Simulation summary

With r2SCAN0, we obtain for tetragonal ReCsO4 (I41/amd, no. 141) a calculated smallest direct gap of 6.777 eV.